## RaSrO<sub>4</sub> (C2/m)
r²SCAN results
electron band mass: 0.76 mₑ

## palladium gold boride (Pd<sub>3</sub>AuB) (Amm2)
r²SCAN results
N(E<sub>F</sub>) with SOC: 0.34 per eV per atom

## type-I clathrate K<sub>4</sub>Si<sub>23</sub>
r²SCAN results
Si 3p partial density of states at the Fermi level per eV per Si atom: 0.29

## Ca2RhTiO6 (P21/c, #14)
r²SCAN results
single-crystal elastic constant C46: -4.4 GPa

## Pt<sub>6</sub>Sr<sub>2</sub>SiAs (R-3m)
r²SCAN results
ρλ along the worst axis: 46.7 ×10⁻¹⁶ Ω m²

## Ti8Mo2Mn (C2/m)
r²SCAN results
mean atoms-in-molecules (AIM) basin volume for Ti: 13.7 Å3
mean atoms-in-molecules (AIM) basin volume for Mo: 25.0 Å3
mean atoms-in-molecules (AIM) basin volume for Mn: 22.0 Å3

## LaAsSe (Pnma)
r2SCAN+rVV10 results
La 5d partial density of states at the Fermi level per eV per La atom: 0.002
La 4f partial density of states at the Fermi level per eV per La atom: 0.001
As 4s partial density of states at the Fermi level per eV per As atom: 0.001
As 4p partial density of states at the Fermi level per eV per As atom: 0.006
Se 4p partial density of states at the Fermi level per eV per Se atom: 0.003

## rubidium sodium strontium bromide (RbNaSrBr<sub>4</sub>) (P2<sub>1</sub>/m)
r2SCAN+SOC results
SOC-induced valence-band spin splitting: 0.00 meV
linear-in-k valence-band spin-splitting parameter: 0.00 eV Å
SOC-induced conduction-band spin splitting: 0.00 meV
conduction-band spin-splitting coefficient α: 0.00 eV Å

## Dy-Mg-Cu compound DyMg<sub>2</sub>Cu<sub>9</sub> (P6<sub>3</sub>/mmc)
r²SCAN results
reflectivity (450 nm): 60 %
reflectivity (550 nm): 66 %
reflectivity (633 nm): 77 %
reflectivity (650 nm): 79 %

## Ca-Ag-In compound Ca<sub>2</sub>AgIn<sub>7</sub> (P-4m2)
r²SCAN results
volume per atom: 26.7 Å³ per atom

## Nb6FeAl2 (P-62m)
r²SCAN results
unscreened free-electron (Drude) plasma energy: 3.66 eV
minimum unscreened plasma energy over polarizations: 2.31 eV
lowest-energy plasmon: 19.33 eV
solar-weighted absorptance of an optically thick sample: 40 %
visible light transmittance of a 10 nm film: 17 %
spectral extent of optical hyperbolicity: 0.00 eV

## B2 IrTi
r²SCAN results
Ti 3d partial density of states at the Fermi level per eV per Ti atom: 1.26
Ir 5d partial density of states at the Fermi level per eV per Ir atom: 0.50